DFT results

(Mg, Hf)-codoped w-AlN with Mg on 16.7% and Hf on 16.7% of cation sites, fully relaxed, single Al₃₂Mg₈Hf₈N₄₈ SQS by DFT-HSE06 (remark: the same calculation in r2SCAN+rVV10 missed its lab check) => thickness-extensional coupling factor squared, k_t² 19.1 %
wurtzite ZnO with 66.7% Mg on the cation sublattice, (0001) film, equibiaxial strain -1%, one SQS realization, cell contents Mg₃₂Zn₁₆O₄₈ by DFT-r2SCAN (remark: not checked against measurements) => thickness-extensional coupling factor squared, k_t² 13.9 %
oxygen-doped wurtzite Al₀.₇₅Sc₀.₂₅N (6.25% of the anion sites) with 2.08% compensating cation vacancies, (0001) film, equibiaxial strain 0%, one SQS realization, cell contents Al₃₅Sc₁₂N₄₅O₃ by DFT-r2SCAN (remark: the same calculation in r2SCAN+rVV10 missed its lab check) => thickness-extensional coupling factor squared, k_t² 13.1 %